AlAs (F-43m) at a substitutional Si doping level of 6.8×10²⁰ cm⁻³ (Al-site dopant fraction x = 3.12%), neutral dopants in a periodic supercell, undoped r2SCAN lattice parameters, without SOC by TASK on r2SCAN geometries (remark: not checked against measurements) → Fermi energy measured from the bottom of the conduction band for rigid filling of the undoped host bands with as many electrons 0.351 eV, rigid-band density of states at the Fermi level of the undoped host at the same electron concentration 3.3e+21 per eV per cm³
substitutionally W-doped Zn2SnO4 (P4122) (12.5% of Zn sites, 3.1×10²¹ cm⁻³), neutral dopant in a periodic supercell, site coordinated by 6 O, undoped r2SCAN lattice parameters, site symmetry 2, without SOC by HSE06 on r2SCAN geometries (remark: not checked against measurements) → Fermi energy measured from the bottom of the conduction band for rigid filling of the undoped host bands with as many electrons 1.938 eV, rigid-band density of states at the Fermi level of the undoped host at the same electron concentration 3.4e+21 per eV per cm³
MgZnO2 in space group Pmc2₁ with 1.56% Cl substitution on the O sublattice, 6.6×10²⁰ cm⁻³, ordered alloy, periodic array of neutral dopants, site beside 2 Mg and 2 Zn, at the undoped r2SCAN lattice, site symmetry m, no spin-orbit coupling by LAK on r2SCAN geometries (remark: not checked against measurements; another form is close in energy, and other methods may prefer it) → EF − E_CBM of the pure host at equal electron concentration with a homogeneous compensating background charge 0.741 eV
InAlP2 (P-4m2) with Si on 6.25% of the In sites (6.8×10²⁰ cm⁻³), ordered alloy, periodic array of neutral dopants, at the undoped r2SCAN lattice, no spin-orbit coupling by r2SCAN meta-GGA (remark: not checked against measurements) → Fermi energy measured from the bottom of the conduction band for rigid filling of the undoped host bands with as many electrons 0.264 eV, rigid-band density of states at the Fermi level of the undoped host at the same electron concentration 4.8e+21 per eV per cm³
wurtzite CdS (P6₃mc) in which 2.78% of the Cd sites hold Ga, a dopant density of 5.5×10²⁰ cm⁻³, without spin-orbit coupling, r2SCAN+rVV10 cell size and shape kept as before doping, periodically spaced neutral dopants by LAK on r2SCAN geometries (remark: not checked against measurements) → Fermi energy measured from the bottom of the conduction band for rigid filling of the undoped host bands with as many electrons 0.887 eV, rigid-band density of states at the Fermi level of the undoped host at the same electron concentration 1.3e+21 per eV per cm³
In2O3:P (Ia-3, [P] = 9.5×10²⁰ cm⁻³, 3.12% of In sites), neutral dopant in a periodic supercell, site coordinated by 6 O, undoped r2SCAN lattice parameters, site symmetry 2, without SOC by TASK on r2SCAN geometries (remark: not checked against measurements) → Fermi energy measured from the bottom of the conduction band for rigid filling of the undoped host bands with as many electrons 1.593 eV, rigid-band density of states at the Fermi level of the undoped host at the same electron concentration 2.4e+21 per eV per cm³
MgZnO2(Pmc21):Ce_Mg 12.5%, 2.6×10²¹ cm⁻³, ordered alloy, neutral dopants in a periodic supercell, undoped r2SCAN lattice parameters, without SOC by r2SCAN meta-GGA (remark: not checked against measurements) → EF − E_CBM of the pure host at equal electron concentration with a homogeneous compensating background charge 1.576 eV
α-Ga2O3 (R-3c) doped with Sn on 3.12% of the Ga sites (1.3×10²¹ cm⁻³), neutral dopants in a periodic supercell, undoped r2SCAN lattice parameters, without SOC by LAK on r2SCAN geometries (remark: not checked against measurements) → Fermi energy measured from the bottom of the conduction band for rigid filling of the undoped host bands with as many electrons 1.258 eV, rigid-band density of states at the Fermi level of the undoped host at the same electron concentration 2e+21 per eV per cm³
GaAlAs2 (P-4m2) with Se on 3.12% of the As sites (6.8×10²⁰ cm⁻³), ordered alloy, periodic array of neutral dopants, at the undoped r2SCAN lattice, no spin-orbit coupling by r2SCAN meta-GGA (remark: not checked against measurements; the sampled k-points may miss some valleys) → EF − E_CBM of the pure host at equal electron concentration with a homogeneous compensating background charge 0.434 eV
R3m phase of InGaZnO4 with iodine impurities occupying 1.56% of the oxygen lattice sites (7.7×10²⁰ per cm³), Ga and Zn on distinct layers, neutral supercell dopants, site coordinated by 1 Ga + 3 Zn, host r2SCAN lattice constants, SOC neglected by LAK on r2SCAN geometries (remark: not checked against measurements) → EF − E_CBM of the pure host at equal electron concentration with a homogeneous compensating background charge 0.973 eV
BP (F-43m) with C on 6.25% of the B sites (2.7×10²¹ cm⁻³), periodic array of neutral dopants, at the undoped r2SCAN lattice, no spin-orbit coupling by LAK on r2SCAN geometries (remark: not checked against measurements; the Fermi level is uncertain) → EF relative to the CB edge 0.445 eV
hexagonal ZnO (P63mc) in which Ge substitutes for 2.08% of the Zn (dopant concentration 8.8×10²⁰ cm⁻³), periodic dopant array, charge state q = 0, cell fixed to the undoped r2SCAN lattice, local symmetry 3m, no SOC by TASK on r2SCAN geometries (remark: not checked against measurements) → EF − E_CBM of the pure host at equal electron concentration with a homogeneous compensating background charge 1.419 eV
Mo-doped ZnO (P63mc, 6.25% of Zn sites substituted, 2.6×10²¹ cm⁻³), periodic array of neutral dopants, undoped r2SCAN lattice, site symmetry m, no SOC by TASK on r2SCAN geometries (remark: not checked against measurements; another form is close in energy, and other methods may prefer it; dopant states pin the Fermi level, so the carrier count is an estimate) → Fermi energy measured from the bottom of the conduction band for rigid filling of the undoped host bands with as many electrons 1.495 eV, rigid-band density of states at the Fermi level of the undoped host at the same electron concentration 2.7e+21 per eV per cm³
substitutionally Mo-doped Zn2SnO4 (P4122) (6.25% of Zn sites, 1.5×10²¹ cm⁻³), dopants: neutral and periodic, site neighbors: 6 O, lattice: undoped r2SCAN, SOC: off by r2SCAN meta-GGA (remark: not checked against measurements) → EF − E_CBM of the pure host at equal electron concentration with a homogeneous compensating background charge 1.388 eV
GaSb (F-43m) at 6.25% Si occupancy of the Ga site (1.1×10²¹ Si atoms per cm³), without spin-orbit coupling, r2SCAN+rVV10 cell size and shape kept as before doping, periodically spaced neutral dopants by r2SCAN meta-GGA (remark: not checked against measurements) → Fermi energy measured from the bottom of the conduction band for rigid filling of the undoped host bands with as many electrons 0.659 eV, rigid-band density of states at the Fermi level of the undoped host at the same electron concentration 6.5e+21 per eV per cm³
In2O3 (Ia-3) with Te on 3.12% of the In sites (9.5×10²⁰ cm⁻³), periodic array of neutral dopants, site beside 6 O, at the undoped r2SCAN lattice, site symmetry 3, no spin-orbit coupling by HSE06 on r2SCAN geometries (remark: not checked against measurements; another form is close in energy, and other methods may prefer it) → EF − E_CBM of the pure host at equal electron concentration with a homogeneous compensating background charge 1.230 eV
GaSb (F-43m) at a substitutional Te doping level of 5.5×10²⁰ cm⁻³ (Sb-site dopant fraction x = 3.12%), without spin-orbit coupling, r2SCAN+rVV10 cell size and shape kept as before doping, periodically spaced neutral dopants by r2SCAN meta-GGA (remark: not checked against measurements; the sampled k-points may miss some valleys) → EF − E_CBM of the pure host at equal electron concentration with a homogeneous compensating background charge 0.539 eV
Ce-doped ZnO (P63mc, 2.78% of Zn sites substituted, 1.2×10²¹ cm⁻³), periodic array of neutral dopants, undoped r2SCAN lattice, site symmetry m, no SOC by TASK on r2SCAN geometries (remark: not checked against measurements; another form is close in energy, and other methods may prefer it) → EF − E_CBM of the pure host at equal electron concentration with a homogeneous compensating background charge 1.150 eV
R3m phase of InGaZnO4 with hafnium impurities occupying 4% of the zinc lattice sites (4.9×10²⁰ per cm³), crystalline, Ga and Zn in distinct layers, ordered neutral dopants, lattice constants fixed at pristine r2SCAN values, SOC neglected by TASK on r2SCAN geometries (remark: not checked against measurements) → EF − E_CBM of the pure host at equal electron concentration with a homogeneous compensating background charge 1.061 eV
InGaZnO4 (R3m) with I on 2.78% of the O sites (1.4×10²¹ cm⁻³), crystal with Ga and Zn in separate layers, periodic array of neutral dopants, site beside 1 Ga and 3 Zn, at the undoped r2SCAN lattice, no spin-orbit coupling by r2SCAN meta-GGA (remark: not checked against measurements) → Fermi energy measured from the bottom of the conduction band for rigid filling of the undoped host bands with as many electrons 1.338 eV, rigid-band density of states at the Fermi level of the undoped host at the same electron concentration 2.1e+21 per eV per cm³
BN in the cubic F-43m structure with 3.12% of the B atoms replaced by Si (2.7×10²¹ cm⁻³), neutral dopants in a periodic supercell, undoped r2SCAN lattice parameters, without SOC by r2SCAN meta-GGA (remark: not checked against measurements) → EF − E_CBM of the pure host at equal electron concentration with a homogeneous compensating background charge 0.743 eV
P4̅m2 InAlP2 with Se at 1.4×10²¹ cm⁻³ on 6.25% of P sites, ordered alloy, neutral dopants in a periodic supercell, undoped r2SCAN lattice parameters, without SOC by r2SCAN meta-GGA (remark: not checked against measurements; the sampled k-points may miss some valleys) → EF relative to the CB edge 0.374 eV
BP (F-43m) at 3.12% Sn occupancy of the B site (1.3×10²¹ Sn atoms per cm³), neutral dopants in a periodic supercell, undoped r2SCAN lattice parameters, without SOC by TASK on r2SCAN geometries (remark: not checked against measurements) → EF − E_CBM of the pure host at equal electron concentration with a homogeneous compensating background charge 0.318 eV
ZnTe (F-43m) with I on 3.12% of the Te sites (5.6×10²⁰ cm⁻³), periodic array of neutral dopants, at the undoped r2SCAN+rVV10 lattice, no spin-orbit coupling by r2SCAN meta-GGA (remark: not checked against measurements; the sampled k-points may miss some valleys) → EF relative to the CB edge 0.583 eV
MgZnO2(Pmc21):Sb_Zn 6.25%, 1.3×10²¹ cm⁻³, ordered alloy, neutral dopants (periodic supercell), pristine r2SCAN lattice, site symmetry Cs, spin-orbit coupling excluded by HSE06 on r2SCAN geometries (remark: not checked against measurements; another form is close in energy, and other methods may prefer it) → EF − E_CBM of the pure host at equal electron concentration with a homogeneous compensating background charge 1.144 eV
2H-MoTe2 (P63/mmc) with Br on 1.56% of the Te sites (4.1×10²⁰ cm⁻³), bulk layered crystal, periodic array of neutral dopants, at the undoped r2SCAN+rVV10 lattice, site symmetry 3m, no spin-orbit coupling by r2SCAN on r2SCAN+rVV10 geometries (remark: not checked against measurements; another form is close in energy, and other methods may prefer it) → Fermi energy measured from the bottom of the conduction band for rigid filling of the undoped host bands with as many electrons 0.106 eV, rigid-band density of states at the Fermi level of the undoped host at the same electron concentration 6.2e+21 per eV per cm³
AlP (F-43m) at 6.25% S occupancy of the P site (1.5×10²¹ S atoms per cm³), neutral dopants in a periodic supercell, undoped r2SCAN lattice parameters, without SOC by HSE06 on r2SCAN geometries (remark: not checked against measurements) → EF relative to the CB edge 0.530 eV
GaAlAs2 (P-4m2) with Si on 6.25% of the Al sites (6.8×10²⁰ cm⁻³), ordered alloy, periodic array of neutral dopants, at the undoped r2SCAN lattice, no spin-orbit coupling by r2SCAN meta-GGA (remark: not checked against measurements) → Fermi energy measured from the bottom of the conduction band for rigid filling of the undoped host bands with as many electrons 0.440 eV, rigid-band density of states at the Fermi level of the undoped host at the same electron concentration 5e+21 per eV per cm³
α-Ga2O3 (R-3c) with Si on 6.25% of the Ga sites (2.6×10²¹ cm⁻³), periodic array of neutral dopants, at the undoped r2SCAN lattice, no spin-orbit coupling by r2SCAN meta-GGA (remark: not checked against measurements) → EF relative to the CB edge 1.774 eV
wurtzite CdSe (P63mc) with I on 2.78% of the Se sites (4.9×10²⁰ cm⁻³), periodic array of neutral dopants, at the undoped r2SCAN+rVV10 lattice, no spin-orbit coupling by HSE06 on r2SCAN geometries (remark: not checked against measurements) → EF relative to the CB edge 1.112 eV
α-Ga2O3 (R-3c) doped with Cl on 2.08% of the O sites (1.3×10²¹ cm⁻³), neutral dopants in a periodic supercell, undoped r2SCAN lattice parameters, without SOC by LAK on r2SCAN geometries (remark: not checked against measurements) → Fermi energy measured from the bottom of the conduction band for rigid filling of the undoped host bands with as many electrons 1.258 eV, rigid-band density of states at the Fermi level of the undoped host at the same electron concentration 2e+21 per eV per cm³